Calculated properties

[HSE] N substituting for O, with F added, near the a-HfO2/a-In2O3 interface, a-In2O3 side of interface 1, d = 0.6 Å (remark: one site in one model; one charge is only metastable; the glass itself may hold the carrier; the defect moves or rebonds away from this site; includes a wider rearrangement of the stack; an unsure charge correction; its depth differs with its charge; this method missed its lab check): +3/+2 trap level above the valence band edge of amorphous In2O3 = 2.94 eV